DFT results

| Crystal | Symmetry | System | Method | Result |
|---|---|---|---|---|
| Ba3ZnNb2O9 | P-3m1 | T = 600 K | r2SCAN | lattice thermal conductivity 2.2 W m-1 K-1; isotope-pure lattice thermal conductivity (LTC) 2.2 W m-1 K-1; lattice thermal conductivity at a grain size of 100 nm 2.0 W m-1 K-1; phononic thermal diffusivity 0.79 mm²/s; CV per unit volume 2.85 MJ/(m³ K); heat-capacity-weighted anharmonic linewidth-to-frequency ratio in percent 5.7 |
| SiTeS | P2_1/c | T = 300 K | r²SCAN+rVV10 | lattice thermal conductivity 1.9 W m-1 K-1; isotope-pure lattice thermal conductivity (LTC) 1.9 W m-1 K-1; lattice thermal conductivity at a grain size of 100 nm 1.4 W m-1 K-1; phononic thermal diffusivity 1.5 mm²/s; CV per unit volume 1.23 MJ/(m³ K); heat-capacity-weighted anharmonic linewidth-to-frequency ratio in percent 1.3 |
| KLaSiSe4 | P2_1 | T = 300 K | r²SCAN+rVV10 | lattice thermal conductivity 0.63 W m-1 K-1; isotope-pure lattice thermal conductivity (LTC) 0.65 W m-1 K-1; lattice thermal conductivity at a grain size of 100 nm 0.54 W m-1 K-1; phononic thermal diffusivity 0.47 mm²/s; CV per unit volume 1.35 MJ/(m³ K); heat-capacity-weighted anharmonic linewidth-to-frequency ratio in percent 3.3 |
| Ca2LaTaN4 | Pmn2_1 | T = 300 K | r2SCAN | κL,a 10 W m-1 K-1; κ_lat (b axis) 6.5 W m-1 K-1; c-axis lattice thermal conductivity 12 W m-1 K-1 |
| BaSnOTe | Pnma | T = 600 K | r²SCAN+rVV10 | κL,a 0.43 W m-1 K-1; κ_lat (b axis) 0.71 W m-1 K-1; c-axis lattice thermal conductivity 0.59 W m-1 K-1 |
| TiFeIrGa | F-43m | T = 300 K | r2SCAN | lattice thermal conductivity 16 W m-1 K-1; isotope-pure lattice thermal conductivity (LTC) 16 W m-1 K-1; lattice thermal conductivity at a grain size of 100 nm 9.7 W m-1 K-1; phononic thermal diffusivity 5.6 mm²/s; CV per unit volume 2.86 MJ/(m³ K); heat-capacity-weighted anharmonic linewidth-to-frequency ratio in percent 0.37 |
| PbV2O6 | C2/m | at 300 K | r²SCAN+rVV10 | lattice thermal conductivity 2.3 W m-1 K-1; isotope-pure lattice thermal conductivity (LTC) 2.3 W m-1 K-1; lattice thermal conductivity at a grain size of 100 nm 2.0 W m-1 K-1; phononic thermal diffusivity 1.0 mm²/s; CV per unit volume 2.26 MJ/(m³ K); heat-capacity-weighted anharmonic linewidth-to-frequency ratio in percent 4.1 |
| La3ScS6 | Pnnm | at 600 K | r2SCAN | κL,a 0.84 W m-1 K-1; κ_lat (b axis) 0.84 W m-1 K-1; c-axis lattice thermal conductivity 1.8 W m-1 K-1 |